Simulation summary

formula & space group & case & method & remark & result \\
\hline
Cs4Sb2O5 & Cm, monoclinic & Va_O^{0} (3-fold site), 44-site supercell, all Δμ = 0 relative to the elemental phases & HSE06 & doubtful: it includes the strain energy of another functional's geometry & defect formation energy 3.3 eV \\
Sc3Ni7P4 & C2/m, monoclinic & Va_Ni^{0} (site 1 of 4), 28-atom supercell & r2SCAN & - & density of states within about 0.4 eV of the Fermi level 0.578 states/eV per atom \\
BaPt4Pd8 & C2/m, monoclinic & Ar_i^{0}, 26-atom supercell & HSE06 & - & density of states within about 0.4 eV of the Fermi level 0.769 states/eV per atom \\
MnFe4PtNi4(110) slab & P4mm, tetragonal & 3.6 Å thick film & r2SCAN & - & work function 4.6 eV \\
NiCu2Al & R3m & (11-20) surface, 5.2 Å film & LDA & - & calculated band gap 0.0 eV \\
Ag7Al3(110) slab & Pmm2, orthorhombic & 4.7 Å thick film & HSE06 & doubtful & density of states within about 0.2 eV of the Fermi level 0.262 states/eV per atom \\
KBiTe2(11-20) slab & R-3m, rhombohedral & 6.8 Å thick film & TM & - & calculated band gap 0.8 eV \\
Cd3Zn2Se2Te3(11-20) slab & R3m, rhombohedral & 6.5 Å thick film & MACE-MPA-0 (machine-learned potential) & - & surface energy 0.2 J/m2 \\
KAg2AlF6 & R-3, rhombohedral & Hg_Al, 1 out of 4 & r2SCAN & - & net spin moment of the cell 1 μB; largest spin moment on one atom 0.161 μB \\
Sr3Rh4Zn2(001) slab & C2/m, monoclinic & 8.3 Å thick film & rev-vdW-DF2 & - & density of states within about 0.2 eV of the Fermi level 1.021 states/eV per atom \\
orthorhombic MgGeN2 & Pna21, orthorhombic & Bi_Mg, x_Bi = 12.5% & r2SCAN & - & net spin moment of the cell 1 μB; largest spin moment on one atom 0.190 μB \\
Mn5Fe2Ni3(110) slab & Cmmm, orthorhombic & 4.6 Å thick film & PBEsol & doubtful & net moment 1.7 μB/atom \\